{"compound": "trigonal As6C6Mn2Ru", "space_group": "P-31m, no. 162", "method": "DFT (PBEsol)", "bulk modulus B [GPa]": 22}
{"compound": "Au2InAlTe4", "space_group": "I-4", "method": "DFT (PBEsol)", "bulk modulus B [GPa]": 53}
{"compound": "rhombohedral CsInS2", "space_group": "R-3m, no. 166", "method": "PET-MAD-S 1.6 (machine-learned potential)", "bulk modulus B [GPa]": 47}
{"compound": "Cd3HgS3Te", "space_group": "Pmm2", "method": "Stillinger-Weber (force field)", "bulk modulus B [GPa]": 56}
{"compound": "tetragonal HfP2Sc", "space_group": "P4/mmm, no. 123", "method": "HSE06 hybrid DFT", "bulk modulus B [GPa]": 131}
{"compound": "tetragonal Al2Cu4HfZn", "space_group": "P4/mmm, no. 123", "method": "MACE-MPA-0 (machine-learned potential)", "bulk modulus B [GPa]": 130}
{"compound": "tetragonal MoTa4", "space_group": "I4/m, no. 87", "method": "EAM (force field)", "bulk modulus B [GPa]": 205}
{"compound": "Rh2Ir", "space_group": "Immm", "method": "PET-OMAD-S (machine-learned potential)", "bulk modulus B [GPa]": 309}
{"compound": "triclinic CuGeInSeTe3", "space_group": "P1, no. 1", "method": "PET-OMAD-S (machine-learned potential)", "bulk modulus B [GPa]": 33}
{"compound": "cubic MnPtRhSc", "space_group": "F-43m, no. 216", "method": "MACE-MPA-0 (machine-learned potential)", "bulk modulus B [GPa]": 159}
{"compound": "Zn2OSe", "space_group": "I-42d", "method": "PET-OMat-S (machine-learned potential)", "bulk modulus B [GPa]": 86}
{"compound": "monoclinic BeCd2MgTe4", "space_group": "Cm, no. 8", "method": "PET-OMAD-S (machine-learned potential)", "bulk modulus B [GPa]": 42}
{"compound": "orthorhombic F6NO2V", "space_group": "Cmmm, no. 65", "method": "PET-OMat-S+D3(BJ) (machine-learned potential)", "bulk modulus B [GPa]": 19}
{"compound": "trigonal Ag2Ge2LaSr", "space_group": "P-3m1, no. 164", "method": "HSE06 hybrid DFT", "remark": "doubtful: it relaxed to a cell whose proportions differ from the given one's by over 8%", "bulk modulus B [GPa]": 56}
{"compound": "Li2SrTe2", "space_group": "P-3m1", "method": "PET-OMat-S (machine-learned potential)", "bulk modulus B [GPa]": 29}
{"compound": "Cu3Au-type TiZn3", "method": "PET-OMAD-S (machine-learned potential)", "bulk modulus B [GPa]": 92}
{"compound": "rhombohedral AlNaO6Pb2", "space_group": "R3, no. 146", "method": "DFT (PBEsol)", "bulk modulus B [GPa]": 113}
{"compound": "tetragonal Pt2ScZn", "space_group": "P4/mmm, no. 123", "method": "DFT (PBEsol)", "bulk modulus B [GPa]": 172}
{"compound": "tetragonal AlC2Ti", "space_group": "P4/mmm, no. 123", "method": "HSE06 hybrid DFT", "bulk modulus B [GPa]": 235}
{"compound": "tetragonal AuBaPb3", "space_group": "I4mm, no. 107", "method": "HSE06 hybrid DFT", "bulk modulus B [GPa]": 43}
{"compound": "wurtzite BN", "method": "PET-OMAD-S (machine-learned potential)", "bulk modulus B [GPa]": 365, "experimental value": "bulk modulus = 400 GPa (wurtzite, 300 K)"}
{"compound": "tetragonal Pb3S4Zn", "space_group": "P4/mmm, no. 123", "method": "HISS", "bulk modulus B [GPa]": 51}
{"compound": "monoclinic AgBS2", "space_group": "P2_1, no. 4", "method": "PET-OMAD-S (machine-learned potential)", "bulk modulus B [GPa]": 41}
{"compound": "tetragonal IrPtScSn", "space_group": "I-4m2, no. 119", "method": "DFT (PBEsol)", "bulk modulus B [GPa]": 186}